Calculated properties

crystal & symmetry & theory & E$_{form}$ [eV/atom] \\
\hline
AgScTe$_2$ & P3m1 & r²SCAN+rVV10 & -0.88 \\
DyFeB$_4$ & P2/m & DFT-r2SCAN & -0.60 \\